Calculations on Ni3Pd (Pmmn) (spins ferromagnetic) with r²SCAN yield a computed band gap of 0.0 eV.